bixbyite indium oxide, substitutional P on the O site, charge +2, spin 1/2, about C1 symmetry, nucleus: In with 5 O at 2.09 to 2.22 Å and 1 P at 2.64 Å, 2.64 Å from the atom with the most spin by PBEsol on HSE06 geometries (remark: this charge is never the stable one; the isotropic part lacks core polarization) → isotropic ¹¹⁵In hyperfine coupling a 50.6 MHz, axial ¹¹⁵In hyperfine coupling b (A∥ = a + 2b) 11.8 MHz